{"formula": "Hf2Zr2Ni3As8", "sg": "P-4m2", "case": "Si substituting for As (site 3 of 4), 12.5% Si", "xc": "GGA-PBEsol", "density of states within about 0.4 eV of the Fermi level [states/eV per atom]": 0.494}